DFT results

harmonic transition-state theory on optB88-vdW//rev-vdW-DF2 run on Al–Cl bond cleavage (Al(CH3CH(CH2)CH3)3Cl* → Al(CH3CH(CH2)CH3)3* + Cl*) on the Al/Ir termination of IrAl(110) (remark: the same calculation in rev-vdW-DF2 missed its lab check on barriers; a bond is so stretched that an adsorbate may be little more than its pieces; the barrier may be far too high, as the path may not begin at the reactant's lowest pose; only an estimate, as no saddle converged) finished: log₁₀ of the forward rate constant k_f (s⁻¹) at 200 °C = 5.1, log₁₀ of the forward rate constant k_f (s⁻¹) at 300 °C = 6.3, log₁₀ of the forward rate constant k_f (s⁻¹) at 400 °C = 7.1
r²SCAN+rVV10 run on (bis(trimethylsilyl)amido)diethylindium adsorbed on α-cristobalite SiO2(101) with 4.9 single silanols per nm², non-dissociative adsorption, θ = 0.61 nm⁻² finished: surface deformation energy = 0.33 eV, E_def(adsorbate) = 0.34 eV, adsorbate-surface interaction energy E_int at the adsorbed geometry = -1.84 eV, dispersion component of the adsorption energy from the nonlocal correlation functional = -0.73 eV
r²SCAN + spin-orbit coupling run on Ca3Au in Pnma, No. 62, r²SCAN geometry, c < a < b setting finished: ballistic-limit conductance per cross-sectional area, current crossing the (001) plane = 0.283 ×10¹⁵ S/m², ballistic-limit conductance per cross-sectional area, current crossing the (100) plane = 0.262 ×10¹⁵ S/m², ballistic-limit conductance per cross-sectional area, current crossing the (010) plane = 0.291 ×10¹⁵ S/m², ballistic-limit conductance per cross-sectional area, current crossing the (110) plane = 0.286 ×10¹⁵ S/m², ballistic-limit conductance per cross-sectional area, current crossing the (101) plane = 0.266 ×10¹⁵ S/m², ballistic-limit conductance per cross-sectional area, current crossing the (011) plane = 0.294 ×10¹⁵ S/m²
a collision-limit estimate on PBE0-D3(BJ) run on gas-phase reaction Ti(OMe)4(NH2Me) → Ti(OMe)4 + MeNH2 (remark: not checked against measurements; at the collision or kT/h limit) finished: upper bound on log10(k∞/s⁻¹) at 200 °C = 13.0, upper bound on log10(k∞/s⁻¹) at 300 °C = 13.1
optB88-vdW//rev-vdW-DF2 run on formation of RhCl2* and SiH3Cl* from RhCl3* and SiH3* on the Si-terminated (011) facet of MnP-type RhSi (b < a < c setting) (remark: this method puts whole depositions too far uphill) finished: ΔE_r (each adsorbed species calculated separately) = 0.30 eV
PBE0-D3(BJ)//ωB97X-D3(BJ) run on gas-phase oxidative addition MoCp2 + Si2H6 → Mo(SiH3)2Cp2 (remark: the same calculation in ωB97M-V missed its lab check on transition metals' reaction enthalpies) finished: ΔH_r(T = 298 K) = -180.5 kJ mol⁻¹
HSE run on zinc-blende Si0.5Ge0.5, interstitial Sb (Sb_i) diffusion, an ordered alloy, path: the lowest for long-range travel within one plane, charge -1 (remark: a rival form or path lies close; not checked against measurements) finished: pressure derivative of the migration barrier, dE_m/dP = 2.7 Å3, lowest slope of migration energy vs. tensile biaxial strain in the (001) plane among hop orientations = -128 meV/%, rate of change of the diffusion barrier with equibiaxial tensile strain in the (001) plane, highest value over orientations = 92 meV/%, smallest signed change in migration barrier per unit tensile strain over all orientations, uniaxial stress along [110] = -96 meV/%, largest (most positive) strain coefficient of the migration energy among orientations, under uniaxial tension along [110] = 57 meV/%
rev-vdW-DF2 run on Ir(211) (stepped surface) with Zn on one top-plane Ir site (remark: this method missed its lab check on pure metals) finished: formation energy of substitutional Zn on the Ir site (referenced to the elemental solids) = -1.34 eV, segregation energy relative to the equivalent site 4.6 Å below the surface (negative if this site is favored) = -1.47 eV
r²SCAN run on amorphous mixed oxide of indium, gallium and zinc in the atomic proportions 2:2:1, Ga atom (bonded to 4 O at 1.79 to 1.94 Å), quenched structure 1, no defects (remark: such values missed their lab check; a learned potential made the glass) finished: ⁷¹Ga C_Q = 21.5 MHz, quadrupolar asymmetry = 0.43
GGA-PBEsol run on adsorbed Ru atom on Al-terminated Ru2Al3(001) (Os2Al3 type), bulk-terminated, minimum-surface-energy termination (remark: not checked against measurements; uses lower magnetic states in which it wasn't relaxed) finished: ΔE_f^eff vs. stoichiometric bulk at 300 °C = 2.32 eV
transition-state theory on r²SCAN+rVV10 (no better than guessing on published processes) run on bare Mo(110) versus amorphous Si3N4 with 4.3 NH2 and 4.3 NH per nm², initial uptake of MoO2Cl2 after the inhibitor phenol (100 Pa; a full layer wherever it stays), precursor at 10 Pa (remark: this method missed its lab check on sticking probabilities; first steps on ideal surfaces, not a film's selectivity; one patch of a glass that a learned potential made; the limits are for a further step that takes 1 s or no time; the slab has a lower form; this approach missed its lab check on selectivity; uptake on Mo(110) is rough) finished: lower bound on the uptake rate on Mo(110) relative to that on Si3N4 at 250 °C, as log10 = -0.9, upper limit of the log10 uptake-rate ratio Mo(110)/Si3N4 at 250 °C = 3.2
r²SCAN+rVV10 run on amorphous InGaZnO4 with a surface OH density of 6.9 nm⁻², Cl atom (in Cl3Ti; bonded to Ti, and to Ga of the surface) of the adsorbed product of the step O-H* + TiCl4 → O-TiCl3* + HCl, θ = 0.86 nm⁻² (remark: one small patch, and a learned potential made the glass; the surface is metastable, as it has a lower form; the product may have lower forms) finished: length of the Cl–Ti bond = 2.42 Å, r(Cl_ads–Ga_surf) = 2.40 Å, vertical distance above the highest heavy atom of the adsorbate-free surface = 1.3 Å
r²SCAN+rVV10 run on hydroxyl-covered wurtzite-type ZnO(0001) bearing 5.6 bridge-bonded OH groups per square nanometer, O atom (bonded to H and C, and to Zn of the surface; donating an H bond to O) of intact adsorbed MeOH, θ = 0.92 nm⁻² (remark: the slab has an unscreened polarization field; a bond of the surface opens) finished: length of the O–H bond = 1.06 Å, length of the O–C bond = 1.42 Å, r(O_ads–Zn_surf) = 2.04 Å, hydrogen-bond distance from the donated H to the O acceptor = 1.42 Å, vertical distance above the highest heavy atom of the adsorbate-free surface = 0.7 Å
HSE06 on r²SCAN geometries run on amorphous mixed oxide of indium, gallium and zinc in the atomic proportions 10:1:1, O atom (bonded to 3 In and 1 Zn at 1.95 to 2.23 Å) (the higher in coupling of 2 such), quenched structure 2, no defects (remark: such values missed their lab check; a learned potential made the glass) finished: ¹⁷O quadrupolar coupling constant C_Q = -0.54 MHz
ωB97M-V/SMD//B3LYP-D4 run on aqueous-phase Si–N bond scission via acidic hydrolysis with H3O⁺ at the SiF2-NH site of a SiF2NH(SiH2NH)2 ring cluster representing silicon nitride, 3 extra explicit H2O, [etchant] = 1 M, associative pathway (remark: this method missed its lab check) finished: ΔG_PC relative to isolated reactants (T = 25 °C) = -55.7 kJ mol⁻¹
PBEsol on HSE06 geometries run on magnesia, O self-interstitial, charge +1, spin 1/2, about C2h symmetry, nucleus: Mg with 6 O at 1.94 to 2.17 Å, 1.95 Å from the atom with the most spin, mean of 4 alike (remark: the isotropic part lacks core polarization) finished: ²⁵Mg isotropic hyperfine coupling constant = 1.05 MHz, ²⁵Mg axial hyperfine parameter b (A∥ = a + 2b) = -0.22 MHz